First-principles data

[rev-vdW-DF2] 1T-FeCl2 [P-3m1], sheet, 3 layers: cleavage energy Ecl = 0.25 J/m²
[PBE+D3(BJ)] MgZnAsCl [P3m1], freestanding sheet, N = 2 layers: cleavage energy Ecl = 0.38 J/m²
[PBE+D3(BJ)] Al2SeS [R3m], freestanding sheet, N = 3 layers: cleavage energy Ecl = 0.29 J/m²
[PBE+D3(BJ)] SnGeSe4 [P2/m], freestanding sheet, 1 monolayer: cleavage energy Ecl = 0.38 J/m²
[rVV10] Ta3NbS8 [P-3m1], freestanding sheet, N = 2 layers: cleavage energy Ecl = 0.48 J/m²
[PET-OMat-S+D3(BJ) (machine-learned potential)] Sn2SSe3 [P21/m], sheet, 2 layers: cleavage energy Ecl = 0.36 J/m²
[MACE-MPA-0+D3(BJ) (machine-learned potential)] TlGaSeTe [R3m], sheet, 4 layers: cleavage energy Ecl = 0.45 J/m²
[PBE+D3(BJ)] Janus SnSSe [P3m1], sheet, 4 layers: cleavage energy Ecl = 0.37 J/m²